First-principles data

1. a-InGaZnO (In:Ga:Zn = 4:2:3), O atom (bonded to 3 In and 1 Zn at 2.07 to 2.45 Å), defect-free, quenched sample 3: LAK on r2SCAN geometries (remark: such values missed their lab check; a learned potential made the glass) ¹⁷O quadrupole coupling C_Q (eQV_zz/h) 4.06 MHz
2. Al$_5$O$_{12}$Y$_3$ garnet, Ta incorporated on the Y sublattice (Ta$_\text{Y}$): r²SCAN (remark: the spin is unsure) Ta site-projected magnetic moment inside the PAW augmentation sphere, defect charge -1 0.85 Bohr magnetons
3. the reaction H2* + Cl* → HCl* + H* on Al/Ir-terminated IrAl(110): r2SCAN+rVV10//rev-vdW-DF2 (remark: not checked against measurements) reaction energy with each species adsorbed separately 0.14 eV
4. Si$_3$N$_4$ film on the Si(001) substrate, Si atom (bonded to 4 Si at 2.37 to 2.50 Å; 2.4 Å from the defect's centre; 2.3 Å into the Si from the interface) at a Si vacancy with added 2 H (charge -1; spin moment 1 μB; 4.3 Å into the Si from the interface) in a stack: HSE06 ΔSCF (remark: atoms' shifts narrowly missed their lab check; one small model of the interface; the mean of any spin-split line; the frozen core made Si's shifts 12% too large in test molecules) Si 2p BE shift vs. the same atom without the defect -0.34 eV